{"compound": "orthorhombic Rb3NaCuI5", "space_group": "Imm2, #44", "method": "r²SCAN", "electron effective mass [m_e]": 0.32}
{"compound": "monoclinic Rb2KInI4", "space_group": "P2/m, #10", "method": "optB88-vdW", "remark": "doubtful", "electron effective mass [m_e]": 0.53}